DFT results

Q: What does rev-vdW-DF2 give for MoO2Cl2 adsorbed on Si-terminated Mo3Si(110) precovered with 7.4 CH3 per nm² (1.35 nm² cell) (remark: this method missed its lab check on clean surfaces; the surface itself rearranges; the layer rearranges into a higher form than its reference, and a lower one may exist; the layer has a lower arrangement that the search missed)?
A: The E_ads (negative if bound) is -1.26 eV.

Task: estimate the RPBE-D3//r²SCAN+rVV10 result for MeOH adsorbed on fluorinated bixbyite In2O3(111), with 10.1 F per nm² (undissociated, 0.56 molecules/nm²) (remark: not checked against measurements; one of several forms of this termination).
Answer: adsorption energy E_ads (negative = exothermic) -1.02 eV

Task: estimate the RPBE//rev-vdW-DF2 result for surface-bound CH₃Br on silicon-terminated Mo₅Si₃(110) (remark: the same calculation in rev-vdW-DF2 missed its lab check).
Answer: E_ads (negative if bound) 0.13 eV and formation energy w.r.t. CH₄(g) + HBr(g) + H₂(g) 0.96 eV

Task: estimate the RPBE-D3//r²SCAN+rVV10 result for Zr(NEtMe)4 adsorbed on bare InP(110) (undissociated, 0.51 molecules/nm²) (remark: the same calculation in r2SCAN+rVV10 missed its lab check).
Answer: adsorption energy E_ads (negative = exothermic) -1.50 eV

Task: estimate the ωB97M-V//r²SCAN+rVV10 result for SiMe3(OH) adsorbed on bare monoclinic HfO2(-111) (undissociated, 0.76 molecules/nm²) (remark: not checked against measurements; at best metastable, as a reacted form is lower in r2SCAN+rVV10).
Answer: adsorption energy E_ads (negative = exothermic) -1.69 eV

Task: estimate the r²SCAN+rVV10//rev-vdW-DF2 result for SiH₂I₂ on the Si-terminated IrSi(011) surface (axes b < a < c) with a precoverage of 8.9 Cl per nm² (simulation cell of 1.57 nm² in the surface plane) (remark: the same calculation in rev-vdW-DF2 missed its lab check on clean surfaces; it may split as it lands).
Answer: E_ads (negative if bound) -0.43 eV

Task: estimate the RPBE//rev-vdW-DF2 result for CH₂CCHCCH* on Al/Cu-terminated η2-CuAl(001), Miller indices in the b < c < a setting (remark: the same calculation in rev-vdW-DF2 missed its lab check).
Answer: E_ads (negative if bound) -1.89 eV and formation energy with CH₄(g) and H₂(g) as reference states 7.75 eV

Q: What does rev-vdW-DF2 give for atomic F adsorbed on Al-terminated D023-ZrAl3(110) (remark: this method missed its lab check)?
A: The E_ads (negative if bound) is -5.79 eV and the formation energy with HF(g) and H₂(g) as reference states is -1.90 eV.

Q: What does r²SCAN+rVV10//rev-vdW-DF2 give for Si₂Cl₆ on the Si-terminated (111) surface of NiSi₂ precovered with 7.8 Cl/nm² (simulation cell of 1.15 nm² in the surface plane) (remark: the same calculation in rev-vdW-DF2 missed its lab check on clean surfaces)?
A: The E_ads (negative if bound) is -0.39 eV and the weakening of adsorption relative to the clean surface (positive if weaker) is 0.12 eV.

Task: estimate the r²SCAN+rVV10//rev-vdW-DF2 result for RhCl(CO)₂ on C₂H₅/Rh(111) at a precoverage of 5.0 C₂H₅/nm² (simulation cell of 1.01 nm² in the surface plane) (remark: the same calculation in rev-vdW-DF2 missed its lab check on clean surfaces; the layer rearranges into a higher form than its reference, and a lower one may exist; the slab's lower magnetic state isn't used).
Answer: E_ads (negative if bound) -2.84 eV and weakening of adsorption relative to the clean surface (positive if weaker) 1.30 eV

Q: What does ωB97M-V//r²SCAN+rVV10 give for CoCp2 adsorbed on hydroxylated bixbyite Y2O3(111), with 3.1 bridging OH per nm² (coverage 0.52 per nm², intact) (remark: not checked against measurements)?
A: The adsorption energy E_ads (negative = exothermic) is -0.99 eV.

Task: estimate the rev-vdW-DF2//r²SCAN+rVV10 result for RuCp2 adsorbed on fluorinated anatase TiO2(001), with 4.7 terminal F per nm² (undissociated, 0.78 molecules/nm²) (remark: not checked against measurements; the real surface's reconstruction is left out).
Answer: adsorption energy E_ads (negative = exothermic) -0.60 eV

Task: estimate the HSE06-D3//r²SCAN+rVV10 result for Cl₂ on the unhydroxylated clean wz-ZnO(101̄0) surface (undissociated, 0.75 molecules/nm²) (remark: not checked against measurements; at best metastable, as a reacted form is lower in r2SCAN+rVV10).
Answer: adsorption energy E_ads (negative = exothermic) -0.71 eV

Task: estimate the RPBE//rev-vdW-DF2 result for Al(iPr-amd)(CH3)2 adsorbed on Al/Cu-terminated θ-CuAl2(101) (iPr-amd: N,N'-diisopropylacetamidinate) (remark: the same calculation in rev-vdW-DF2 missed its lab check).
Answer: E_ads (negative if bound) 1.00 eV and energy of formation from Al(s), CH₄(g), NH₃(g) and H₂(g) 9.60 eV

Task: estimate the rev-vdW-DF2 result for Ni(iPr-amd)2 adsorbed on Ni/Si-terminated NiSi(111) precovered with 7.8 Ni per nm² (1.54 nm² cell, iPr-amd: N,N'-diisopropylacetamidinate) (remark: this method missed its lab check on clean surfaces; the surface itself rearranges; close to its periodic image, so may depend on the cell's size).
Answer: E_ads (negative if bound) -4.28 eV

Task: estimate the r²SCAN+rVV10 result for H₂ adsorbate on F-modified α-cristobalite SiO₂(101) (F: 4.9 nm⁻²) (undissociated, 0.61 molecules/nm²) (remark: not checked against measurements).
Answer: adsorption energy E_ads (negative = exothermic) -0.07 eV

Task: estimate the HSE06-D3//r²SCAN+rVV10 result for aniline adsorbed on bare β-Si3N4(10-10) (undissociated, 0.76 molecules/nm²) (remark: not checked against measurements; at best metastable, as a reacted form is lower in r2SCAN+rVV10; a bond of the surface opens).
Answer: adsorption energy E_ads (negative = exothermic) -2.73 eV

Task: estimate the RPBE//rev-vdW-DF2 result for the AlCl₃/CoAl(110) adsorption system (Al/Co-terminated, 3.3 CH₂CHCH₂/nm² preadsorbed) (simulation cell of 0.91 nm² in the surface plane) (remark: the same calculation in rev-vdW-DF2 missed its lab check on clean surfaces).
Answer: E_ads (negative if bound) -0.64 eV

Q: What does rev-vdW-DF2 give for PH₃/IrO₂(110), clean surface (undissociated, 0.83 molecules/nm²) (remark: the same calculation in r2SCAN+rVV10 missed its lab check; the thin slab distorts; at best metastable, as a reacted form is lower in r2SCAN+rVV10)?
A: The adsorption energy E_ads (negative = exothermic) is -2.45 eV.

Task: estimate the rev-vdW-DF2//r²SCAN+rVV10 result for CF₂ on GaN(0001) with F:top-Ga = 3:4 (undissociated, 0.95 molecules/nm²) (remark: not checked against measurements; the slab has an unscreened polarization field; a bond of the surface opens).
Answer: adsorption energy E_ads (negative = exothermic) -1.65 eV

Task: estimate the rev-vdW-DF2//r²SCAN+rVV10 result for C₂H₆ adsorbed on Cl-terminated Si(111), with one Cl on each top Si atom (undissociated, 0.87 molecules/nm²) (remark: not checked against measurements).
Answer: adsorption energy E_ads (negative = exothermic) -0.15 eV

Task: estimate the RPBE//rev-vdW-DF2 result for SiHBr₃ adsorbed on Si-terminated ZrSi₂(021) (axes c < a < b) (remark: the same calculation in rev-vdW-DF2 missed its lab check).
Answer: E_ads (negative if bound) 0.29 eV and formation energy w.r.t. HBr(g) + SiH₄(g) + H₂(g) -1.76 eV

Task: estimate the r²SCAN+rVV10//rev-vdW-DF2 result for adsorbed O₂ on Ir(111) with preadsorbed Cl at 7.8 atoms/nm² (simulation cell of 1.03 nm² in the surface plane) (remark: the same calculation in rev-vdW-DF2 missed its lab check on clean surfaces; the layer rearranges into a higher form than its reference, and a lower one may exist; the search may have missed a lower arrangement of the layer).
Answer: E_ads (negative if bound) -0.76 eV and weakening of adsorption relative to the clean surface (positive if weaker) 0.79 eV

Task: estimate the optB88-vdW//rev-vdW-DF2 result for Sc(acac)3 adsorbed on Al/Sc-terminated Al3Sc(111) precovered with 2.5 CH3CH(CH2)CH3 per nm² (2.03 nm² cell, acac: acetylacetonate) (remark: the same calculation in rev-vdW-DF2 missed its lab check on clean surfaces).
Answer: E_ads (negative if bound) -2.84 eV and weakening of adsorption relative to the clean surface (positive if weaker) 0.30 eV